Crystal & Symmetry & System & Functional & Remark & Result \\
\hline
monoclinic N₇NaP₄ & C2/c, no. 15 & - & HSE06 hybrid DFT & - & calculated band gap 5.82 eV \\
Heusler AlMnRh₂ & - & - & r2SCAN, for the best-conducting or the mean polarisation & above a zero of ε1 at 1.43 eV that is too damped to count & energy of the lowest plasmon for the best-conducting or the mean polarisation 17.53 eV \\
monoclinic GeMgNa₂O₄ & Pc, no. 7 & - & r2SCAN meta-GGA & - & magnetic moment 0.00 μB per atom \\
trigonal Sc₆Zr₂O (scandium zirconium oxide) & P-3m1, no. 164 & - & r2SCAN meta-GGA & - & shear modulus 41 GPa; Young's modulus 105 GPa \\
orthorhombic ThRh₅As₂ (thorium rhodium arsenide) & Immm, no. 71 & - & r2SCAN meta-GGA & - & formation energy -0.74 eV per atom \\
NaScO2 & R-3m & - & r2SCAN meta-GGA & - & formation energy -2.83 eV per atom \\
trigonal PrRhBr (praseodymium rhodium bromide) & P-3m1, no. 164 & - & r2SCAN meta-GGA & 4f moments left out & magnetic moment 0.00 μB per atom \\
orthorhombic intermetallic Mn₂FeSn₃ & Cmmm, no. 65 & - & r2SCAN meta-GGA & - & bulk modulus 74 GPa \\
tetragonal NdPt₃B (neodymium platinum boride) & P4mm, no. 99 & - & phonons alone in PBEsol, at 300 K & - & mean free path of electrons at 300 K 34.3 nm \\
trigonal Ta₃C₂ (tantalum carbide) & P-3m1, no. 164 & - & r2SCAN, intrinsic part, bands filled at 300 K & - & spin Hall conductivity in r2SCAN with the spin along its own flow 36 ħ/e S/cm; spin Hall conductivity in r2SCAN -652 ħ/e S/cm \\
triclinic Y₄Zr₃O₁₂ (yttrium zirconium oxide) & P1, no. 1 & - & Slack's formula on r2SCAN's elastic constants & - & lattice thermal conductivity at 300 K by Slack's formula 7.0 W/(m K) \\
monoclinic ZrFe₃Si₂ (zirconium iron silicide) & C2/m, no. 12 & (201) facet & r2SCAN meta-GGA & - & surface energy 2.01 J/m² \\
GeMoO4 & C2/m & temperature: 300 & Boltzmann equation in the hybrid HSE06 & - & mean width of the phonons, as a share of their frequency, at 300 K by the Boltzmann equation in HSE06 0.87 %; share of the lattice thermal conductivity that is tunnelling between modes at 300 K by the Boltzmann equation in HSE06 1.88 % \\
rocksalt thorium mononitride & - & - & the bands' velocities (r2SCAN, with PBEsol's spin-orbit correction) & - & plasma energy in r2SCAN 6.72 eV \\
tetragonal AgAsGa₂Se₂ & I-4m2, no. 119 & - & r2SCAN meta-GGA & - & lattice thermal conductivity along a at 300 K by the Boltzmann equation in r2SCAN 2.44 W/(m K); lattice thermal conductivity along b at 300 K by the Boltzmann equation in r2SCAN 2.44 W/(m K); lattice thermal conductivity along c at 300 K by the Boltzmann equation in r2SCAN 0.87 W/(m K); free path beyond which half of the heat is carried at 300 K by the Boltzmann equation in r2SCAN 12.6 nm; mean lattice thermal conductivity with one isotope of each element at 300 K by the Boltzmann equation in r2SCAN 1.94 W/(m K); share of the heat-carrying phonons' scattering that is by four-phonon collisions at 300 K by the Boltzmann equation in r2SCAN 25.3 % \\
Y3GaS6 & R3 & - & phonons at Γ and the response to a field (r2SCAN) & - & static permittivity, as AMSET was given it 20.6; polar phonon's effective energy 37 meV \\
MnIr5 & P2/m & (001) surface & r2SCAN+rVV10 & - & work function 5.41 eV \\
orthorhombic intermetallic NbCuAl & Amm2, no. 38 & - & r2SCAN meta-GGA & - & formation energy -0.32 eV per atom \\
monoclinic K₂CoO₂ (potassium cobalt oxide) & P2₁/c, no. 14 & - & r2SCAN+U & - & volume 19.1 Å³ per atom \\
cubic ordered Mg₀.₇₅Hg₀.₂₅S & P-43m, no. 215 & - & HSE06 hybrid DFT & - & calculated least direct gap 2.99 eV; calculated band gap with spin-orbit coupling 2.96 eV; density 3.56 g/cm³; energy above competing phases 17 meV/atom \\
tetragonal LaRh₃P (lanthanum rhodium phosphide) & P4mm, no. 99 & spin-orbit: if heavy & r2SCAN meta-GGA & - & logarithmic mean energy of the phonons that couple 13.6 meV; London penetration depth without defects in r2SCAN, with any correction for spin-orbit coupling 63 nm; coherence length without defects in r2SCAN, with any correction for spin-orbit coupling 1023 nm; product of λ and the phonons' mean square energy in r2SCAN, with any correction for spin-orbit coupling 148 meV² \\
rhombohedral Fe₅Co₄Ge (iron cobalt germanide) & R-3m, no. 166 & - & r2SCAN meta-GGA & - & magnetic moment 2.00 μB per atom \\
9R-barium manganite & - & - & HSE06 hybrid DFT & - & calculated least direct gap 3.59 eV \\
hexagonal TiS (titanium monosulfide) & P-6m2, no. 187 & - & r2SCAN+rVV10 & - & shear modulus 110 GPa; Young's modulus 266 GPa \\
BaInGeF & P3m1 & - & HSE06 hybrid DFT & - & magnetic moment 0.00 μB per atom \\
orthorhombic SrPt₃O₆ (strontium platinum oxide) & Cmmm, no. 65 & (021) facet & r2SCAN meta-GGA & - & work function 4.80 eV \\
cubic NaFe₄As₁₂ (sodium iron arsenide) & Im-3, no. 204 & - & r2SCAN meta-GGA & - & volume 17.0 Å³ per atom \\
cubic Cd₆MnO₈ (cadmium manganese oxide) & Fm-3m, no. 225 & - & r2SCAN+U & - & shear modulus 51 GPa; Young's modulus 136 GPa \\
orthorhombic intermetallic Dy₃MgIn & Cmcm, no. 63 & - & r2SCAN meta-GGA & 4f moments left out; the magnetic order is undecided & magnetic moment 0.00 μB per atom \\
CaZn4O5 & P3m1 & - & r2SCAN meta-GGA & - & formation energy -1.85 eV per atom \\
orthorhombic Ti₃ZnN (titanium zinc nitride) & Cmcm, no. 63 & (011) facet & r2SCAN+rVV10 & - & surface energy 2.36 J/m² \\
tetragonal Ag₂AlBS₄ & I-4, no. 82 & - & r2SCAN meta-GGA & - & electronic permittivity by r2SCAN 6.09 \\